Computed values

Ge(111):H, one H on each top Ge atom, after substituting Br for 0.8 H per nm², 1.25 nm² surface cell
functional: r2SCAN+rVV10
remark: from a provisional projection
mean ICOHP of the intact back bonds to Ge before the modification (surface Ge bonded to 1 Br of the added atoms): -5.29 eV
mean ICOHP of the intact back bonds to Ge after the modification (surface Ge bonded to 1 Br of the added atoms): -5.28 eV